| Formula | Symmetry | Case | Theory | Remark | Specific surface energy [J/m²] |
|---|---|---|---|---|---|
| Bi2 Sb2 Te3 (11-20) | R-3m, rhombohedral | 6.6 Å thick film | GGA-PBEsol | - | 0.42 |
| Hg1 Tl1 (110) | Pm-3m, cubic | 8.0 Å thick film | GGA-PBEsol | - | 0.32 |
| Hf4ZnAlN2 | P-6m2 | (11-20) surface, 6.4 Å film | AM05 | doubtful: it includes the strain energy of another functional's geometry | 2.23 |
| RhAl3 | P63/mmc | (11-20) surface, 4.3 Å film | MS0 | doubtful: it includes the strain energy of another functional's geometry | 1.49 |
| As2 In5 N1 P2 (010) | Cm, monoclinic | 4.1 Å thick film | r²SCAN | - | 0.51 |
| Al1 Mg1 Pt2 (100) | I4/mmm, tetragonal | 4.1 Å thick film | HSE03+SOC | doubtful: it includes the strain energy of another functional's geometry | 1.42 |
| Hg2 Se1 Te2 Zn1 (010) | Cm, monoclinic | 6.6 Å thick film | MS1 | doubtful: it includes the strain energy of another functional's geometry | 0.18 |
| Ba2Pd6CuP | R-3m | (11-20) surface, 10.2 Å film | r²SCAN | - | 1.03 |
| Cl2 Fr1 I1 (11-20) | R-3m, rhombohedral | 9.5 Å thick film | LAK | doubtful: it includes the strain energy of another functional's geometry | 0.14 |
| Mo1 Ni5 (10-10) | P-62m, hexagonal | 7.5 Å thick film | EAM (force field) | - | 1.83 |
| Cu1 In2 La1 (100) | Cmcm, orthorhombic | 9.0 Å thick film | HISS | doubtful: it includes the strain energy of another functional's geometry | 1.08 |
| C2 O1 Ti3 (010) | C2/m, monoclinic | 13.6 Å thick film | CHGNet 0.3.0 (machine-learned potential) | - | 1.49 |
| InGa2Sb3 | Cmc21 | (010) surface, 11.4 Å film | HISS | doubtful: it includes the strain energy of another functional's geometry | 0.46 |
| H1 La1 S2 (100) | P21/m, monoclinic | 15.6 Å thick film | GGA-PBEsol | - | 0.57 |
| Cd1 Hg1 S2 (100) | P-4m2, tetragonal | 14.5 Å thick film | r²SCAN | - | 0.36 |
| L12 zirconium trialuminide (111) | - | 11.8 Å thick film | LDA | doubtful: it includes the strain energy of another functional's geometry | 1.25 |